Task: estimate the DFT-r2SCAN result for In(Al) in normal spinel MgAl2O4 (1/16 substitution) (remark: doubtful).
Answer: substitution energy 4.62 eV

Q: What does DFT-r2SCAN give for Li(Zn) (next to 1 S and 3 Se) in monoclinic Cd2Zn3SSe4 in #5 (1/9 substitution)?
A: The substitution energy is 0.37 eV.

Q: What does N12 give for tetragonal Hf4PdCu in #123?
A: The electronic DOS in a window of about ±0.2 eV centered on the Fermi energy is 0.629 states/eV per atom.

Task: estimate the BEEF-vdW result for v(In)⁰ (12-fold site) in tetragonal Y5RuIn4 in #123 (simulation box of 40 atoms).
Answer: electronic DOS in a window of about ±0.4 eV centered on the Fermi energy 0.651 states/eV per atom

Task: estimate the DFT-r2SCAN result for Pd(Hg) in zincblende HgS (1/16 substitution).
Answer: net spin magnetic moment per cell 2.074 Bohr magnetons and highest spin magnetic moment among all atomic sites 0.828 Bohr magnetons

Q: What does DFT-r2SCAN give for Ti(Al)⁰ in hexagonal Ti3Co2Al3 in #189 (simulation box of 24 atoms)?
A: The average nearest-neighbor outward relaxation at the defect site is 0.006 angstrom and the largest host-atom relaxation distance is 0.046 angstrom.

Task: estimate the MACE-MPA-0 (machine-learned potential) result for a neutral Xe interstitial in YbIn in Pm-3m (32-atom cell, from the pure elements).
Answer: E_form 0.68 eV

Task: estimate the HISS+SOC result for the monoclinic Ba2Cu2Cd2S5 (1 0 0) surface in #12 (slab thickness = 6.6 Å).
Answer: CBM depth below vacuum 1.91 eV

Q: What does DFT-HSE06 give for monoclinic Cu2ZnSiS4 in #7?
A: The calculated largest energy gap near the Fermi level is 3.048 eV and the calculated HOMO-LUMO gap is 3.048 eV.
In experiments on Cu2ZnSiS4 (α), the band gap is 3.0 eV (approximate value).

Q: What does GAM give for the (100) surface of Li2AgAsS4 in I-42m (5.5 Å film)?
A: The CBM depth below vacuum is 3.73 eV.

Q: What does DFT-HSE06 give for N(O) (site 1 of 2) in monoclinic CrPO4F in #15 (1/16 substitution)?
A: The calculated HOMO-LUMO gap is 1.524 eV, the net spin magnetic moment per cell is 7 Bohr magnetons and the highest spin magnetic moment among all atomic sites is 2.154 Bohr magnetons.

Task: estimate the HISS result for trigonal GaAl3P3As in #156.
Answer: calculated energy band gap 2.54 eV

Task: estimate the AM05 result for Ag(Bi) in tetragonal Au5CuBi in #123 (1/4 substitution).
Answer: electronic DOS in a window of about ±0.4 eV centered on the Fermi energy 0.336 states/eV per atom

Q: What does TM give for Ru substituting for As (6-fold site) in As2Se3 in C2/m (1 in 12) (remark: doubtful: the moment doesn't fit the electron count, so bands are partly filled on this k-mesh)?
A: The net spin magnetic moment per cell is 0.733 Bohr magnetons and the highest spin magnetic moment among all atomic sites is 0.358 Bohr magnetons.

Q: What does WC give for Fe(Co) (next to 2 Cu and 6 Sn) in trigonal Co2AuCu3Sn6 in #149 (1/6 substitution)?
A: The electronic DOS in a window of about ±0.4 eV centered on the Fermi energy is 0.545 states/eV per atom, the spin polarization near the Fermi level is -5.77 %, the net spin magnetic moment per cell is 1.582 Bohr magnetons and the highest spin magnetic moment among all atomic sites is 1.692 Bohr magnetons.

Q: What does DD-RSH-CAM give for CsKC2N10O4 in P1?
A: The calculated energy band gap is 6.76 eV.